Computed values

hexagonal GaN, As replacing N adjacent to Mn replacing Ga (As_N–Mn_Ga), charge 0, spin 2, about C3v symmetry, nucleus: Ga with 4 N at 1.94 to 2.01 Å, 4.55 Å from the atom with the most spin by DD-PBE0 on HSE06 geometries -> quadrupole coupling eQVzz/h of ⁶⁹Ga 14.1 MHz, net spin on the atom (in its Voronoi cell) 0.002 electrons
beta-Ga2O3 (C2/m, #12), Cl replacing O adjacent to Fe replacing Ga (Cl_O–Fe_Ga), charge +1, spin 5/2, on the O site with 3 Ga at a mean 1.91 Å and the Ga site with 6 O at a mean 2.00 Å, about C1 symmetry, nucleus: Ga with 4 O at 1.83 to 1.86 Å, 3.38 Å from the atom with the most spin by HSE06 -> quadrupole coupling eQVzz/h of ⁶⁹Ga -15.1 MHz, field-gradient asymmetry η 0.88, net spin on the atom (in its Voronoi cell) 0.006 electrons, net s spin on the atom (in its PAW sphere) 0.002 electrons, net p spin on the atom (in its PAW sphere) 0.004 electrons, net d spin on the atom (in its PAW sphere) 0.002 electrons